Computed values

ZnBeGe2As4 (space group I-4) (evaluated at temperature T = 300 K) was studied in DFT (r2SCAN), where its lattice thermal conductivity κL equals 28 W/(m K), its phonon thermal conductivity of the isotopically pure crystal equals 30 W/(m K), its polycrystalline lattice thermal conductivity (100 nm grain size) equals 9.4 W/(m K), its thermal diffusivity of the lattice equals 16 mm²/s, its volumetric heat capacity at constant volume equals 1.76 MJ/(m³ K) and its heat-capacity-weighted anharmonic linewidth (% of frequency) equals 0.42. ZnCO3 (space group Pnma) (at 600 K) was studied in DFT (r2SCAN), where its lattice thermal conductivity κL equals 1.9 W/(m K), its phonon thermal conductivity of the isotopically pure crystal equals 1.9 W/(m K), its polycrystalline lattice thermal conductivity (100 nm grain size) equals 1.7 W/(m K), its thermal diffusivity of the lattice equals 0.53 mm²/s, its volumetric heat capacity at constant volume equals 3.56 MJ/(m³ K) and its heat-capacity-weighted anharmonic linewidth (% of frequency) equals 7.3. Mg3Nb2O8 (space group Cmce) (at 600 K) was studied in DFT (r2SCAN), where its κph ∥ a equals 5.0 W/(m K), its LTC along the b-axis equals 3.6 W/(m K) and its κ_lat (c axis) equals 5.0 W/(m K). Within r²SCAN+rVV10, PdK2P2 (space group Cmcm) (evaluated at temperature T = 300 K) is found to have a κph ∥ a of 1.1 W/(m K), a LTC along the b-axis of 0.93 W/(m K) and a κ_lat (c axis) of 1.7 W/(m K). Cd2Mg2TeSe3 (space group C2) (evaluated at temperature T = 300 K) was studied in r²SCAN+rVV10, where its κph ∥ a equals 4.4 W/(m K), its LTC along the b-axis equals 4.2 W/(m K) and its κ_lat (c axis) equals 4.4 W/(m K). half-Heusler IrZrSb (evaluated at temperature T = 600 K) was studied in DFT (r2SCAN), where its lattice thermal conductivity κL equals 9.2 W/(m K), its phonon thermal conductivity of the isotopically pure crystal equals 9.4 W/(m K), its polycrystalline lattice thermal conductivity (100 nm grain size) equals 6.5 W/(m K), its thermal diffusivity of the lattice equals 4.8 mm²/s, its volumetric heat capacity at constant volume equals 1.93 MJ/(m³ K) and its heat-capacity-weighted anharmonic linewidth (% of frequency) equals 0.69. Within r²SCAN+rVV10, CuKTe (space group P6_3/mmc) (evaluated at temperature T = 300 K) is found to have a lattice thermal conductivity κL of 3.1 W/(m K), a phonon thermal conductivity of the isotopically pure crystal of 3.1 W/(m K), a polycrystalline lattice thermal conductivity (100 nm grain size) of 2.1 W/(m K), a thermal diffusivity of the lattice of 2.1 mm²/s, a volumetric heat capacity at constant volume of 1.44 MJ/(m³ K) and a heat-capacity-weighted anharmonic linewidth (% of frequency) of 2.0. GaMnSe3 (space group Cmc2_1) (evaluated at temperature T = 600 K) was studied in r²SCAN+rVV10 (remark: metallic, and in good metals electrons carry most of the heat; the lattice part leaves out scattering by electrons, so may be too high), where its κph ∥ a equals 2.9 W/(m K), its LTC along the b-axis equals 0.36 W/(m K) and its κ_lat (c axis) equals 2.2 W/(m K).